Q: What does r2SCAN ΔSCF on r2SCAN+rVV10 geometries give for a Hf atom (bonded to 4 O, and to 2 O of the surface) of intact adsorbed Hf(OMe)4 on hydroxylated m-HfO₂(1̄11) slab with 2.3 singly coordinated and 2.3 bridge-bonded OH groups per nm² of surface (coverage 0.76 per nm²) (remark: not checked against measurements; a bond of the surface opens; less sure for a transition metal in a compound)?
A: The core-level Hf 4f7/2 binding-energy shift (relative to Hf bonded to 4 O in gaseous Hf(OMe)4) is -0.10 eV, the initial-state part of the Hf 4f7/2 shift (relative to Hf bonded to 4 O in gaseous Hf(OMe)4) is 1.11 eV and the final-state (screening) part of the Hf 4f7/2 shift (relative to Hf bonded to 4 O in gaseous Hf(OMe)4) is -1.21 eV.